Calculated properties

compound & symmetry & system & functional & remark & result \\
\hline
GeSi$_{2}$N$_{4}$ & P2$_{1}$/m, #11 & +1% isotropic strain within the (010) plane & DFT-PBEsol & - & directionally averaged hole effective mass (harmonic mean) 1.208 m_e \\
BiSbSeTe$_{2}$ & - & 2D sheet, biaxial in-plane strain ε = +1.5% & DFT-PBEsol & - & directionally averaged hole effective mass (harmonic mean) 0.511 m_e; strain energy per atom 3.035 meV per atom; mean normal membrane stress (tension positive) 1.153 N/m \\
ZnLa$_{2}$O$_{4}$ & I4/mmm, #139 & sheared by +2.25% between the [110] and [001] axes & DFT-PBE & - & directionally averaged hole effective mass (harmonic mean) 0.678 m_e \\
Ge$_{2}$SSe & Pmn2$_{1}$, #31 & +1.2% isotropic strain within the (010) plane & DFT (LDA) & doubtful & directionally averaged hole effective mass (harmonic mean) 0.283 m_e \\
rock-salt KBr & Fm-3m & at 2 GPa & rSCAN & - & directionally averaged hole effective mass (harmonic mean) 1.193 m_e \\
ZnBi$_{2}$SnO$_{6}$ & Cm, #8 & - & DFT-PBE & doubtful & directionally averaged hole effective mass (harmonic mean) 1.148 m_e \\
HfZrTi$_{2}$S$_{8}$ & Cmm2, #35 & +1% isotropic strain within the (001) plane & DFT-PBE & doubtful: the gap is so narrow that the bands may be inverted & directionally averaged hole effective mass (harmonic mean) 0.250 m_e \\
Al$_{2}$AsSb & R3m, #160 & - & DFT-PBE & - & directionally averaged hole effective mass (harmonic mean) 0.178 m_e; isotropic shear modulus μ (Hill approximation) 33.09 GPa; modulus of elasticity (Hill average) 82.99 GPa; stiffness matrix element C11 104.8 GPa; stiffness matrix element C12 33.33 GPa \\